Se2 Sn1 Zn1, 2D sheet, +1.2% in-plane biaxial strain by r²SCAN => mean nearest-neighbour (NN) spacing 2.568 Å, geometric thickness (center to center of the outermost atoms) 4.830 Å, d_min(Se–first shell) 2.388 Å, distance from selenium to the furthest atom in its first coordination sphere 2.748 Å
Cd1 O1 [Fm-3m], uniaxial [001] strain of -4.5%, laterally clamped by r²SCAN => mean nearest-neighbour (NN) spacing 2.247 Å, d_min(Cd–first shell) 2.247 Å, distance from cadmium to the furthest atom in its first coordination sphere 2.353 Å
Fe2AsI [R3m], on the lattice of Fe2AsBr by GGA-PBEsol => mean nearest-neighbour (NN) spacing 2.321 Å, ⟨d⟩ from the I site to its 4 NNs 2.477 Å
Cu1 Ge4 Lu2 Rh1 [Amm2], constrained to the La2RhCuGe4 lattice by GGA-PBEsol => mean nearest-neighbour (NN) spacing 2.588 Å, ⟨d⟩ from the Lu site to its 15 NNs 3.280 Å
LaCuIn [P63/mmc], on the lattice of LaZnIn by r²SCAN => mean nearest-neighbour (NN) spacing 2.965 Å, ⟨d⟩ from the Cu site to its 10 NNs 3.248 Å
Cs2 Mg1 P2 Pb1 [P-4m2], constrained to the Cs2MgCdP2 lattice by r²SCAN => mean nearest-neighbour (NN) spacing 3.049 Å, ⟨d⟩ from the Pb site to its 4 NNs 2.800 Å
plattnerite (PbO2), biaxially strained by +3% in the (001) plane, cell otherwise fixed by r²SCAN => mean nearest-neighbour (NN) spacing 2.200 Å, d_min(Pb–first shell) 2.200 Å, distance from lead to the furthest atom in its first coordination sphere 2.248 Å
Ca2 Rh3 Zn1 [R-3m], uniaxial [0001] strain of +2%, laterally clamped by r²SCAN => mean nearest-neighbour (NN) spacing 2.783 Å, d_min(Zn–first shell) 2.634 Å, distance from zinc to the furthest atom in its first coordination sphere 2.634 Å
Hf2VC2N [Imm2], on the lattice of Hf2NbC2N by r²SCAN => mean nearest-neighbour (NN) spacing 2.225 Å, ⟨d⟩ from the V site to its 6 NNs 2.264 Å
Mo1 N4 Ti1 V2 [P-6m2], constrained to the V2MoCrN4 lattice by r²SCAN => mean nearest-neighbour (NN) spacing 2.058 Å, ⟨d⟩ from the Ti site to its 6 NNs 2.103 Å
C20H16Br2 [P-1], biaxially strained by +1.5% in the (001) plane, cell otherwise fixed by HSE06+D3 => mean nearest-neighbour (NN) spacing 1.180 Å, d_min(C–first shell) 1.083 Å, distance from carbon to the furthest atom in its first coordination sphere 1.486 Å
Cr1 Mo1 V2 [P4/mmm], constrained to the V2CrMn lattice by r²SCAN => mean nearest-neighbour (NN) spacing 2.489 Å, ⟨d⟩ from the Mo site to its 8 NNs 2.489 Å
Ti3Al [P63/mmc], +1.8% shear strain between [1-100] and [0001] by r²SCAN => mean nearest-neighbour (NN) spacing 2.806 Å, d_min(Ti–first shell) 2.804 Å, distance from titanium to the furthest atom in its first coordination sphere 2.943 Å
Ag3 Cu1 Ru2 [Amm2], biaxially strained by +1.5% in the (001) plane, cell otherwise fixed by r²SCAN => mean nearest-neighbour (NN) spacing 2.727 Å, d_min(Ru–first shell) 2.674 Å, distance from ruthenium to the furthest atom in its first coordination sphere 2.982 Å
Pt2 Se6 Ti1 [C2/m], constrained to the SnPt2Se6 lattice by r²SCAN+D3(BJ) => mean nearest-neighbour (NN) spacing 2.537 Å, ⟨d⟩ from the Ti site to its 6 NNs 2.595 Å
6R-TaS2, biaxially strained by -4.5% in the (0001) plane, cell otherwise fixed by r²SCAN+D3(BJ) => mean nearest-neighbour (NN) spacing 2.432 Å, d_min(S–first shell) 2.430 Å, distance from sulfur to the furthest atom in its first coordination sphere 2.435 Å
SnCd5SeTe5 [Cm], on the lattice of SnGe5SeTe5 by r²SCAN => mean nearest-neighbour (NN) spacing 2.984 Å, ⟨d⟩ from the Cd site to its 6 NNs 3.043 Å
Hg1 P2 Rb4 [R-3m], constrained to the K4HgP2 lattice by r²SCAN => mean nearest-neighbour (NN) spacing 2.920 Å, average distance from the Rb site to its first coordination shell 3.644 Å
Be2 F3 I1 [Cm], uniaxial [010] strain of +1.5%, laterally clamped by HSE06+D3 => mean nearest-neighbour (NN) spacing 1.707 Å, d_min(Be–first shell) 1.553 Å, distance from beryllium to the furthest atom in its first coordination sphere 1.572 Å
Ge2 Mn1 Pd1 Y1 [I-4m2], constrained to the YMnNiGe2 lattice by GGA-PBEsol => mean nearest-neighbour (NN) spacing 2.524 Å, ⟨d⟩ from the Pd site to its 4 NNs 2.415 Å
21R-SiC [R3m], uniaxial [1-100] strain of -3%, laterally clamped by GGA-PBEsol => mean nearest-neighbour (NN) spacing 1.855 Å, d_min(Si–first shell) 1.854 Å, distance from silicon to the furthest atom in its first coordination sphere 1.885 Å
Fe1 Mn1 W1 Zn1 [F-43m], constrained to the WMnFeAl lattice by GGA-PBEsol => mean nearest-neighbour (NN) spacing 2.512 Å, ⟨d⟩ from the Zn site to its 8 NNs 2.512 Å
Ag8 Al2 P1 [C2/m], constrained to the Pd8Al2P lattice by r²SCAN => mean nearest-neighbour (NN) spacing 2.463 Å, average distance from the Ag site to its first coordination shell 2.730 Å
Hf1 S4 Se2 Zr2 [Cm], constrained to the Zr2TiS4Se2 lattice by r²SCAN+D3(BJ) => mean nearest-neighbour (NN) spacing 2.558 Å, ⟨d⟩ from the Hf site to its 6 NNs 2.583 Å
ordered TiSi0.6Ge0.4 [Cm], constrained to the Sn5Si3Ge2 lattice by r²SCAN => mean nearest-neighbour (NN) spacing 2.529 Å, ⟨d⟩ from the Ti site to its 4 NNs 2.640 Å
Al4 Mn1 Rh2 [P4/mmm], constrained to the MnRh2Cd4 lattice by r²SCAN => mean nearest-neighbour (NN) spacing 2.735 Å, ⟨d⟩ from the Al site to its 12 NNs 2.991 Å
Ge1 O4 Ti1 [I-4], biaxially strained by +1.5% in the (001) plane, cell otherwise fixed by HSE => mean nearest-neighbour (NN) spacing 1.743 Å, d_min(O–first shell) 1.734 Å, distance from oxygen to the furthest atom in its first coordination sphere 1.791 Å
Al2 Pt1 Sr1 [P2_1/m], constrained to the SrFeAl2 lattice by r²SCAN => mean nearest-neighbour (NN) spacing 2.697 Å, ⟨d⟩ from the Pt site to its 6 NNs 2.541 Å
Cd1 Hg2 O3 [Cmc2_1], constrained to the Hg2ZnO3 lattice by GGA-PBEsol => mean nearest-neighbour (NN) spacing 2.162 Å, ⟨d⟩ from the Cd site to its 4 NNs 2.166 Å
Sr2CdH6 [P-3m1], on the lattice of Sr2MgH6 by GGA-PBEsol => mean nearest-neighbour (NN) spacing 2.099 Å, ⟨d⟩ from the Cd site to its 6 NNs 1.986 Å
Ca1 Cl3 Li1 [Cmc2_1], applied [001]–[010] shear of +1.12% by HSE06+D3 => mean nearest-neighbour (NN) spacing 2.457 Å, d_min(Cl–first shell) 2.344 Å, distance from chlorine to the furthest atom in its first coordination sphere 2.767 Å
Rb1 Sn1 Te2 [I4/mcm], constrained to the KSnTe2 lattice by r²SCAN => mean nearest-neighbour (NN) spacing 3.123 Å, ⟨d⟩ from the Rb site to its 10 NNs 3.704 Å